With rev-vdW-DF2, we obtain for the band of the C-C stretch of CH3 bonded to C (mixed with the wag of CH2 bonded to C and Si; one mode per cell) at the reacting site after the step O-H* + Si(nPr)Cl3 → O-Si(nPr)Cl2* + HCl on amorphous SiO2 surface model (OH coverage = 4.1 nm⁻²) (A_cell = 1.5 nm²) (remark: such values missed their lab check in r2SCAN+rVV10; one small patch, and a learned potential made the glass; the product may have lower forms) a harmonic wavenumber of 1021 cm-1. With r2SCAN+rVV10, we obtain for the band of the Si-Cl stretch of Cl bonded to Si (one mode per cell) at the reacting site after the step SiH2Cl2(g) → SiH2Cl* + Cl* (at two bonded surface atoms (bare Ge and bare Ge)) on otherwise H-covered Si(110) (1.3 nm² cell) (remark: the product may have lower forms) a harmonic wavenumber of 535 cm-1 and a harmonic wavenumber with D in place of H of 525 cm-1.